DFT results

We ran LAK on r2SCAN geometries on a Ga atom (neighbours O at 1.81, 1.86 and 1.91 Å; H at 1.54 Å; nearest metal Ga at 2.95 Å; 1.54 Å from the defect) at an O vacancy with one H 3.2 Å away (charge -1; as H on metal; the missing O was bonded to 1 In and 2 Ga; the metals nearest to the vacant site are In at 1.7 Å, Ga at 1.7 Å, Ga at 2.2 Å, Ga at 2.6 Å and Ga at 3.5 Å) in amorphous In-Ga oxide (In:Ga = 1:1) (remark: such values missed their lab check; a learned potential made the glass; metals trap two of the electrons, and in HSE06 such forms are almost never as stable as charge +1; includes a lasting rearrangement of the glass) and found that its quadrupole coupling C_Q of ⁷¹Ga is -23.7 MHz and its field-gradient asymmetry η is 0.27. When the recoil ejection of SiF from the surface of β-Si3N4(0001) with 6.0 F and 6.0 NH per nm² (kick along the outward normal to the group SiF as a whole, which has 3 Si-N bonds to the surface and whose Si lies 1.28 Å below the highest atom, 1.50 nm² cell at 0 K, one trajectory after a recoil of 21.86 eV, the departing fragment being the kicked atoms with any ligands that hung on them, less any that have broken away) is calculated with r2SCAN molecular dynamics, the magnetic moment within the departing fragment's atomic spheres (at 5.73 fs) is 0.00 μB, the magnetic moment within the departing fragment's atomic spheres (at 11.63 fs) is 0.00 μB, the magnetic moment within the departing fragment's atomic spheres (at 19.05 fs) is 0.17 μB, the magnetic moment within the departing fragment's atomic spheres (at 27.44 fs) is 0.22 μB, the magnetic moment within the departing fragment's atomic spheres (at 37.19 fs) is 0.05 μB and the magnetic moment within the departing fragment's atomic spheres (at 52.19 fs) is 0.14 μB. When an O vacancy with added 2 H near the interface of SiO2 on Si(001) (model 2) (depth in a-SiO₂ = 0.2 Å, relative to interface 1) is calculated with HISS (remark: one site in one model; one charge is only metastable; the same calculation in HSE06 missed its lab check), the transition level above valence band of Si (+2/+1) is -0.30 eV, the transition level above valence band of Si (+2/0) is -0.96 eV and the transition level above valence band of Si (+1/0) is -1.62 eV. We ran ωB97M-V with measured sublimation enthalpies on the reaction Ni(tmeda)Cl2(g) + 2/3 NH3(g) → Ni(s) + tmeda(g) + 1/3 N2(g) + 2 HCl(g) (tmeda: tetramethylethylenediamine) (remark: this method missed its lab check) and found that its reaction enthalpy at 298 K is 1.54 eV. We ran r2SCAN with HSE06 band edges on the As interstitial (Asᵢ) in ordered Ga₀.₂₅Al₀.₇₅P (space group P4̄3m, cubic) (ordered alloy) (remark: a lower state may be missing) and found that its zero phonon line (hole capture at charge -1) is 1.49 eV, its relaxation energy (hole capture at charge -1) is 0.22 eV and its emission width at 300 K (hole capture at charge -1) is 0.27 eV. When C₂H₅* dissociating to CH₃* + CH₂* on Si/Ti-terminated C54 TiSi₂(131) in the a < b < c axis convention is calculated with r2SCAN+rVV10//rev-vdW-DF2 (remark: the same calculation in rev-vdW-DF2 missed its lab check), the activation barrier from the adsorbed reactant is 1.14 eV. When the Si–Al complex (Si_Hf–Al_Hf) in monoclinic hafnium oxide (charge 0, spin 1/2, about C1 symmetry, nucleus: O with 4 Hf at 2.14 to 2.32 Å, 2.49 Å from the atom with the most spin) is calculated with DD-PBE0 on HSE06 geometries (remark: a lower, rearranged state exists), the isotropic ¹⁷O hyperfine coupling a is -14.0 MHz, the axial ¹⁷O hyperfine coupling b (A∥ = a + 2b) is -7.17 MHz, the quadrupole coupling eQVzz/h of ¹⁷O is -0.80 MHz and the net spin on the atom (in its Voronoi cell) is 0.040 electrons. When the O–F complex (Oᵢ–Fᵢ) in zinc-blende Si₀.₅Ge₀.₅ (space group F4̄3m, cubic) (an ordered alloy, charge 0, spin 1/2, about Cs symmetry, nucleus: Ge with 4 Si at 2.40 Å, 3.83 Å from the atom with the most spin) is calculated with r2SCAN on HSE06 geometries (remark: this charge is never the stable one; sensitive to the k-mesh; the isotropic part lacks core polarization), the isotropic ⁷³Ge hyperfine coupling a is -13.3 MHz and the axial ⁷³Ge hyperfine coupling b (A∥ = a + 2b) is -2.71 MHz. When O vacancy with 2 added H atoms near the amorphous HfO₂/amorphous SiO₂ interface (depth in a-HfO₂ = 2.0 Å, relative to interface 1) is calculated with hybrid DFT (HSE06) (remark: one site in one model; not checked against measurements), the binding energy (positive if bound) relative to 2 separate atoms of interstitial H 3.8 Å into the amorphous HfO2 (Fermi level at the CBM of amorphous HfO2) is -3.25 eV. We ran PBE0-D3(BJ)//ωB97X-D3(BJ) on the gas-phase dissociative ionization e⁻ + Te(NH2)(NHtBu) → Te(NHtBu) + NH2⁺ + 2 e⁻ (remark: not checked against measurements) and found that its thermochemical threshold energy at 0 K is 13.27 eV. We ran PBEsol on HSE06 geometries on a Te-for-O substitution (Te_O) in monoclinic zirconia (space group P2₁/c, monoclinic) (charge -1, spin 1/2, on the O site with 3 Zr at a mean 2.09 Å, about C1 symmetry, nucleus: Zr with 7 O at 2.04 to 2.39 Å and 1 Te at 3.41 Å, 4.12 Å from the atom with the most spin) (remark: hardly checked against measurements for such a metal; much of the isotropic part may be the PAW potential's error; the isotropic part is numerically unsure by about 3 MHz; the orbital term is left out, and may be large; the isotropic part lacks core polarization) and found that its isotropic ⁹¹Zr hyperfine coupling a is 2.75 MHz. We ran DFT (r2SCAN) on a Zn atom (bonded to 3 O; to 4 O without the defect; 2.74 Å from the defect) at an O vacancy with one H 2.7 Å away (charge -1; as H on metal; the missing O was bonded to 4 Zn; the metals nearest to the vacant site are Zn at 1.6 Å, Zn at 1.7 Å, Zn at 1.7 Å, Zn at 2.8 Å and Zn at 3.1 Å) in indium zinc oxide (amorphous, 1 In per 5 Zn) (remark: not checked against measurements; a learned potential made the glass; metals trap two of the electrons, and in HSE06 such forms are almost never as stable as charge +1; without the cell's charged background, about 0.2 eV higher per unit of positive charge; with the core hole its sign may differ) and found that its initial-state Zn 1s binding-energy shift (relative to its element's mean in the defect-free film) is 0.82 eV and its initial-state Zn 1s binding-energy shift (relative to the same atom without the defect) is 0.69 eV. When C at a vacancy trap site in gold (Au) (space group Fm3̄m, cubic) (C coordinated by 5 Au, vacancy formation energy included, C referenced to diamond) is calculated with RPBE on rescaled r2SCAN geometries (remark: not checked against measurements), the solution energy (without zero-point energy) is 4.18 eV. When N diffusion along the coincidence interface of Mo(110) with TiN(001) (matched at 12:10 surface cells, rotated by 26.2°, TiN strained by -1.9% and -4.1%) is calculated with DFT (r2SCAN) (remark: this method missed its lab check; an idealized interface), the migration barrier of the interstitial N (along [-111]) is 1.68 eV and the migration barrier of the interstitial N (along [1-12]) is 1.76 eV. When a vanadium-for-Si substitution next to a Cl-for-C substitution in 4H-silicon carbide (space group P6₃mc, hexagonal) (4H polytype, charge +2, spin 1, on the quasi-cubic site of C and the quasi-cubic site of Si, about C3v symmetry, nucleus: Si with 4 C at 1.89 to 1.96 Å, 4.37 Å from the atom with the most spin) is calculated with hybrid DFT (HSE06), the net spin on the atom (in its Voronoi cell) is -0.003 electrons, the net s spin on the atom (in its PAW sphere) is -0.001 electrons and the net p spin on the atom (in its PAW sphere) is -0.003 electrons. We ran BEEF-vdW on rev-vdW-DF2 geometries on an ordered monolayer of the sulfonic acid C10H5F17O3S (R-SO3H → RSO3* + ½ H2, R = 1H,1H,2H,2H-perfluorodecyl) on bare Ru(0001) (remark: not checked against measurements; a small difference, which magnifies errors) and found that its reaction energy per added molecule (on going from 2.27 to 2.65 per nm², negative if favourable) is -3.5 eV and its reaction energy per added molecule (on going from 2.65 to 3.17 per nm², negative if favourable) is -2.6 eV. We ran r2SCAN+rVV10 on r2SCAN geometries on the recoil ejection of MoF from the surface of clean Mo(100) + 5.1 F/nm² (kick along the outward normal to the group MoF as a whole with ligands that it shared with its neighbours, which has 9 Mo-Mo and 1 F-Mo bonds to the surface and whose Mo lies 1.48 Å below the highest atom, 0.79 nm² cell at 0 K) (remark: the same calculation in r2SCAN missed its lab check on differences between elements' cohesive energies; r2SCAN probably overstates the slab's magnetism) and found that its frozen-atom removal energy (to take neutral MoF far away with every atom frozen) is 7.54 eV. We ran harmonic transition-state theory on r2SCAN+rVV10//rev-vdW-DF2 on the reaction Ir(C2H4)(Cp)* → Ir(Cp)* + C2H4* on Ir(111) (remark: the same calculation in rev-vdW-DF2 missed its lab check on barriers; an adsorbate's ring lies on the surface, and has nearly left its metal; the barrier may be far too high, as the path may not begin at the reactant's lowest pose) and found that its log10 of the forward rate constant in s⁻¹ (200 °C) is 2.6, its log10 of the forward rate constant in s⁻¹ (300 °C) is 4.6 and its log10 of the forward rate constant in s⁻¹ (400 °C) is 6.0. When the band of the W-O stretch of O bonded to C and two W (mixed with the skeletal bend at C bonded to O, Ru and three W; one mode per cell) at the reacting site after the step Ru(dmbd)(CO)3 → Ru(dmbd)(CO)2* + CO* (dmbd = 2,3-dimethylbutadiene) on W(110) (clean) (supercell cross-section 1.1 nm²) is calculated with rev-vdW-DF2 (remark: such values missed their lab check in r2SCAN+rVV10; the product may have lower forms), the harmonic wavenumber is 307 cm-1. We ran optB88-vdW//rev-vdW-DF2 on the reaction Pt(CH3)2(cod)* + O* → Pt(CH2)(CH3)(cod)* + OH* on Pt(111) (cod: 1,5-cyclooctadiene) (remark: the same calculation in rev-vdW-DF2 missed its lab check; a lower path, on which other bonds change too, may exist; a much lower path may exist) and found that its activation barrier from the separately adsorbed reactants is 1.61 eV. We ran ωB97M-V//r2SCAN+rVV10 on the etch step (*O)Si(OH)3 + H2O(g) → *OH + Si(OH)4(g) (H2O breaking the last Si-O back bond, with a neighbouring group of the surface as the proton's relay; once the site has reacted with 1 H2O) on OH-terminated a-SiO₂, 4.1 OH/nm² (site with one Si atom initially bonded to four O atoms (1.61, 1.62, 1.63, 1.64 Å), 1.45 nm² surface cell) (remark: not checked against measurements; one patch of a glass that a learned potential made; one site of one small amorphous model; the surface is metastable, as it has a lower form) and found that its adsorption energy before reaction (negative if bound) is -0.70 eV. We ran rev-vdW-DF2//r2SCAN+rVV10 on the etch step ClF3(g) → ClF2 (near the surface, with no covalent bond to it) + F (on 1 Se), where the ClF2 is held as an anion (ClF3 breaking its Cl-F bond) on monolayer WSe2 (supercell cross-section 1.51 nm²) (remark: not checked against measurements) and found that its activation barrier (from the adsorbed state) is 0.11 eV, its transition-state energy (relative to the separated reactants) is -0.40 eV and its reverse barrier is 0.32 eV. We ran DFT (r2SCAN) on an O atom (bonded to 2 In and 2 Zn; 2.86 Å from the defect) at an O vacancy holding one H (charge -1; as H on metal; the missing O was bonded to 3 In and 1 Zn; nearest metals In at 2.2 Å, In at 2.2 Å, Zn at 2.3 Å, In at 2.3 Å and In at 3.1 Å) in indium zinc oxide (amorphous, 1 In per 2 Zn) (remark: not checked against measurements; a learned potential made the glass; it may ionize in a larger cell; metals trap two of the electrons, and in HSE06 such forms are almost never as stable as charge +1; without the cell's charged background, about 0.2 eV higher per unit of positive charge; with the core hole its sign may differ) and found that its initial-state O 1s binding-energy shift (relative to its element's mean in the defect-free film) is -0.04 eV and its initial-state O 1s binding-energy shift (relative to the same atom without the defect) is -0.12 eV. We ran ωB97M-V/SMD//B3LYP-D4 on the aqueous cleavage of the Sc-O bond of Sc(OH)2(H2O)-OSi(OH)3 (a cluster model of a silicate of Sc) by OH⁻ (3 further explicit waters, etchant at 1 mol/L, hydrolysis) (remark: this method missed its lab check; the change with temperature is unreliable; the metal has fewer neighbors than in many solids, so may react far more easily than its film; the metal may hold too few waters; ωB97M-V's barriers on metals are below measured ones; forms with a further bridge, which can be much lower, were left out) and found that its Gibbs energy barrier at 80 °C (largest rise from the reactants or any minimum reached first) is 44.1 kJ/mol and its log10 of the Eyring rate per bond in s⁻¹ (80 °C, 1 mol/L of etchant) is 6.3.